CsOsF6 (cesium hexafluoroosmate(V)) (space group R-3m) / r2SCAN / computed E_gap: 2.13 eV
CaIrRhO6 (calcium iridium rhodium oxide) (space group P312), same cell size and shape as BaIrRhO6 / HSE06 (remark: doubtful) / minimum optical phonon frequency ω_min at the Γ point (imaginary modes negative): -1562 cm^-1
In3GaTe2SeS (space group Cm) / HSE06+D3(BJ) / volume: 29.6 Å³ per atom
CaCu2SiSe4 (space group I-42m), same cell size and shape as CaCu2SiS4 / PBEsol / minimum optical phonon frequency ω_min at the Γ point (imaginary modes negative): -67.71 cm^-1 / relative permittivity εr (electronic contribution, averaged over directions): 8.626 / long-wavelength refractive index n∞ averaged over polarisation directions: 2.937
chalcopyrite zinc germanium phosphide (space group I-42d), ε_biax = -1.5% in the (001) plane, all other strains zero / DD-RSH-CAM / computed E_gap: 1.85 eV; vs expt.: unstrained ZnGeP2 (chalcopyrite, I-42d): band gap 2.2 eV (0 K, direct)
intermetallic TiAgGa2 (space group P4/mmm) / HSE06 / θD^el: 349.9 K
Fe3Co4Ga (space group P4/mmm) / PBEsol / E_f: -0.13 eV per atom
BaLaNi2Sb2 (barium lanthanum nickel antimonide) (space group P-3m1) / HSE06 (remark: without LO-TO splitting) / highest optical phonon frequency at Γ: 199 cm^-1